Calculated properties

| crystal | space group | case | theory | remark | result |
|---|---|---|---|---|---|
| Ba3Zn2Sn2 | C2/m | - | hybrid DFT (HSE06) | - | density of electronic states g(E) within roughly 0.4 eV on either side of the Fermi level 0.461 states/eV per atom |
| Zr4TiZn | Cmmm | neutral Ti-on-Zn antisite, 36-atom cell | r2SCAN+rVV10 | - | density of electronic states g(E) within roughly 0.4 eV on either side of the Fermi level 1.193 states/eV per atom |
| VMn5Ga4 | P4/mmm | (110) facet, 8.0 Å film | DFT-PBEsol | doubtful | density of electronic states g(E) within roughly 0.2 eV on either side of the Fermi level 0.787 states/eV per atom; spin polarization near the Fermi level -28.61 %; largest local magnetic moment (spin contribution) 3.018 μ_B |
| LaBi2Sb2 | Cmcm | - | mBEEF | doubtful: it includes the strain energy of another functional's geometry | ΔHf -0.48 eV per atom |